First-principles data

According to r2SCAN+D3(BJ), HgSbP (Cm) has a mean atomic volume of 28 Å³/atom.
According to vdW-DF, Ba2ZrMnO6 (Fm-3m) (remark: not the ground state; doubtful) has a conduction-band effective mass of 0.88 m_0.
At the r2SCAN+D3(BJ) level, Tl₂O₂ClI (Pmm2) shows an a of 3.838 Å, a b of 4.163 Å, a lattice constant c of 8.859 Å, a ρ of 7.075 g/cm3, an average nearest-neighbour interatomic distance of 2.401 Å and a min. O–1NN distance of 2.204 Å.
According to r2SCAN, LuScCu₂O₄ (lutetium scandium copper oxide) (P3̄m1) has a heat of formation of -2.6 eV/atom.
At the r2SCAN level, Cs₄Cu₃Ag intermetallic (Pmm2) ((001)-plane biaxial strain: +2%, cell clamped out of plane) shows an E_strain of 2.858 meV atom⁻¹ and a mean biaxial stress (tension positive) of 0.563 GPa.
According to HSE06, VGeO₄ (I4̄) (-3% strain along the [001] axis, no transverse cell relaxation) has an average nearest-neighbour interatomic distance of 1.747 Å, a min. Ge–1NN distance of 1.743 Å and a longest Ge bond length in the first coordination shell of 1.743 Å.
At the B3LYP level, InGa3AlP5 (R3m) shows a calculated band gap of 2.1 eV.
At the HSE06 level, BaLu₂O₄ (barium lutetium oxide) (Cmcm) shows a mean atomic volume of 15 Å³/atom.
According to HISS+SOC, ZrGe (P63/mmc) (remark: doubtful: it includes the strain energy of another functional's geometry) has a structural energy difference relative to the Fm3̄m form of 183.0 meV atom⁻¹.
According to MEAM (force field), Si₃C (P3̄m1) has a frequency of the lowest Γ-point optical mode (negative values denote imaginary frequencies) of -56.86 cm^-1.
At the LDA level, Be₂F₃I (Cm) (remark: doubtful) shows an orientationally averaged effective hole mass (harmonic average) of 1.545 m_0.
At the HSEsol level, HgZnSn₂P₄ (mercury zinc tin phosphide) (I4̄) shows a mean atomic volume of 23 Å³/atom.